First-principles data

Within r2SCAN+rVV10, a C-type Gd2O3(110)/cubic Y2O3(110) junction is found to have an ideal work of separation of 3.05 J m⁻², a shortest interatomic distance across the interface of 2.25 Å and an interface dipole of -0.24 eV. Within r²SCAN, Cd on CdTe(001) is found to have an interface energy per unit area of 0.45 J m⁻². Within a dielectric-dependent hybrid + spin-orbit coupling, the β-(Al0.25Ga0.75)2O3/β-Al1.25In0.5Ga0.25O3 heterojunction, coherently strained to (001)-oriented β-Al0.25Ga1.75O3 is found to have a conduction band offset of β-Al1.25In0.5Ga0.25O3 with respect to β-(Al0.25Ga0.75)2O3 of 0.066 eV, a theoretical band gap of β-(Al0.25Ga0.75)2O3 of 5.478 eV and a theoretical band gap of β-Al1.25In0.5Ga0.25O3 of 5.601 eV. an orthorhombic AlInN2(110) [wurtzite (10-10)]/tetragonal MgF2(101) junction was studied in r2SCAN+rVV10, where its ideal work of separation equals 0.77 J m⁻², its shortest interatomic distance across the interface equals 1.83 Å and its interface dipole equals -0.19 eV.